an O vacancy with added F near the interface of amorphous Al2O3 on β-Ga2O3(-201), 3.3 Å into the β-Ga2O3 from interface 1 by r²SCAN (remark: one site in one model; shallow levels aren't counted) => stable charge across the gap of β-Ga2O3 1 e